Calculated properties

Calculations on InAs(110) (F4̄3m) with a CsS(101) (Immm) overlayer with r2SCAN+rVV10 yield a work of separation of 0.510 J/m², a shortest distance across of 2.65 Å and an interface dipole of -3.21 eV.
Calculations on monolayer GaS on ZrSiS with r2SCAN+rVV10 with HSE06 band edges (remark: this method failed a lab check: a barrier's change between two contacts, against spectra) yield an electron barrier of 1.26 eV and a hole barrier of 2.01 eV.